Computed values

Q: What does LDA give for VWN2 in Pmm2?
A: The bulk modulus K is 407 GPa.

Q: What does HSE06 give for Ba$_{2}$Au$_{2}$SnAs in P-6m2?
A: The calculated band gap is 0.00 eV.